S solute at the 52.2° asymmetric Σ75 (3 4̄ 0)/(2 1̄1 10) boundary in NiAl (CsCl structure) (lowest arrangement found, 3.25 solute atoms per nm²) was studied in DFT (PBEsol) (remark: not checked against measurements; the solute changed the boundary's structure), where its segregation energy averaged over the solute atoms (from the most favourable site in bulk NiAl, negative for binding) equals -4.30 eV.